Computed values

asymmetric CSL boundary of fcc Ir with an O interstitial, Σ75, 52.2°, (3 -4 0)/(2 -11 10), site ranked 16 of 132 from the most stable by a learned potential, 0.9 solute atoms per nm² by DFT (PBEsol) (remark: not checked against measurements) → solute segregation energy with respect to the most stable solute site in bulk Ir (negative for attraction) -1.57 eV